{"formula": "alpha-alumina", "sg": "No. 167", "case": "complex formed by an oxygen vacancy and hafnium substituting for aluminum, charge -2, spin 1/2, about C1 symmetry, nucleus: O with 4 Al at 1.88 to 1.93 Å, 3.38 Å from the atom with the most spin", "xc": "PBEsol on HSE06 geometries", "remark": "the sign means little, as η is near 1", "¹⁷O quadrupole coupling constant [MHz]": 1.97}
{"formula": "monoclinic HfO2", "sg": "P21/c", "case": "Pd on Hf's site, charge -1, spin 1/2, about C1 symmetry, nucleus: O with 3 Hf at 2.14 to 2.25 Å and 1 Pd at 2.16 Å, 2.16 Å from the atom with the most spin", "xc": "r2SCAN on HSE06 geometries", "¹⁷O quadrupole coupling constant [MHz]": -3.25, "N↑ − N↓ in the atom's Voronoi cell [electrons]": 0.014}
{"formula": "monoclinic ZrO2", "sg": "P21/c", "case": "Zn on Zr's site, charge -1, spin 1/2, about C1 symmetry, nucleus: O with 3 Zr at 2.15 to 2.24 Å and 1 Zn at 2.34 Å, 2.61 Å from the atom with the most spin", "xc": "r2SCAN on HSE06 geometries", "remark": "this charge is never the stable one", "¹⁷O quadrupole coupling constant [MHz]": -1.19, "N↑ − N↓ in the atom's Voronoi cell [electrons]": 0.047}
{"formula": "cubic Y2O3", "sg": "Ia-3", "case": "Si on Y's site next to a vacancy of O, charge +2, spin 1/2, on the Y site with 6 O at a mean 2.28 Å, about C1 symmetry, nucleus: O with 4 Y at 2.19 to 2.34 Å, 2.19 Å from the atom with the most spin", "xc": "PBEsol on HSE06 geometries", "remark": "the sign means little, as η is near 1", "¹⁷O quadrupole coupling constant [MHz]": -0.71}
{"formula": "HfZrO4", "sg": "Pc", "case": "Rh on Hf's site, polar orthorhombic phase, Hf and Zr in alternate (001) planes, charge -2, spin 1/2, about C1 symmetry, nucleus: O with 2 Zr at 1.96 to 2.05 Å and 1 Rh at 2.26 Å, 2.26 Å from the atom with the most spin", "xc": "r2SCAN on HSE06 geometries", "¹⁷O quadrupole coupling constant [MHz]": -1.72, "N↑ − N↓ in the atom's Voronoi cell [electrons]": 0.093}
{"formula": "HfSiO4", "sg": "I41/amd", "case": "F on O's site next to N on O's site, charge +1, spin 1/2, about Cs symmetry, nucleus: O with 1 Si at 1.63 Å and 2 Hf at 2.10 to 2.32 Å, 2.96 Å from the atom with the most spin, mean of 2 alike", "xc": "r2SCAN on HSE06 geometries", "¹⁷O quadrupole coupling constant [MHz]": -2.76, "N↑ − N↓ in the atom's Voronoi cell [electrons]": 0.014}
{"formula": "monoclinic gallium oxide", "case": "complex formed by interstitial lithium and calcium substituting for gallium, charge +1, spin 1/2, on the Ga site with 6 O at a mean 2.00 Å, about C1 symmetry, nucleus: O with 3 Ga at 1.84 to 1.97 Å, 2.78 Å from the atom with the most spin", "xc": "r2SCAN on HSE06 geometries", "¹⁷O quadrupole coupling constant [MHz]": 3.40, "N↑ − N↓ in the atom's Voronoi cell [electrons]": 0.105}
{"formula": "rutile TiO2", "sg": "P42/mnm", "case": "Ga on Ti's site next to interstitial H, charge -1, spin 1/2, about C1 symmetry, nucleus: O with 3 Ti at 1.86 to 2.04 Å, 2.04 Å from the atom with the most spin", "xc": "HSE", "remark": "the sign means little, as η is near 1", "¹⁷O quadrupole coupling constant [MHz]": 1.38, "electric field gradient asymmetry parameter": 0.91}
{"formula": "hexagonal lanthanum oxide", "case": "zinc substituting for lanthanum, charge +2, spin 3/2, about C3v symmetry, nucleus: O with 5 La at 2.69 to 2.77 Å and 3 O at 2.95 to 3.08 Å, with the most spin, mean of 3 alike", "xc": "r2SCAN on HSE06 geometries", "remark": "a lower, rearranged state exists; the ground state is unsure", "¹⁷O quadrupole coupling constant [MHz]": -14.1, "N↑ − N↓ in the atom's Voronoi cell [electrons]": 0.788}
{"formula": "low quartz (silica)", "case": "complex formed by interstitial potassium and gallium substituting for silicon, charge +1, spin 1/2, about C1 symmetry, nucleus: O with 1 Si at 1.62 Å, 1 Ga at 1.81 Å and 1 K at 2.77 Å, 2.47 Å from the atom with the most spin", "xc": "HSE", "remark": "HSE06, which gave the structure, may spread the hole too far; the sign means little, as η is near 1", "¹⁷O quadrupole coupling constant [MHz]": 4.56, "electric field gradient asymmetry parameter": 0.95}
{"formula": "zircon-type ZrSiO₄", "case": "complex formed by interstitial hydrogen and yttrium substituting for zirconium, charge -1, spin 1/2, about C1 symmetry, nucleus: O with 1 Si at 1.61 Å and 2 Zr at 2.18 to 2.20 Å, 2.2 Å from the atom with the most spin", "xc": "r2SCAN on HSE06 geometries", "remark": "this charge is never the stable one; the sign means little, as η is near 1", "¹⁷O quadrupole coupling constant [MHz]": -2.51}
{"formula": "rutile germanium dioxide", "sg": "No. 136", "case": "complex formed by aluminum substituting for germanium and aluminum substituting for germanium, charge -1, spin 1/2, about Cs symmetry, nucleus: O with 2 Ge at 1.85 to 1.88 Å and 1 Al at 1.88 Å, 2.65 Å from the atom with the most spin, mean of 2 alike", "xc": "r2SCAN on HSE06 geometries", "¹⁷O quadrupole coupling constant [MHz]": 5.89, "N↑ − N↓ in the atom's Voronoi cell [electrons]": 0.037}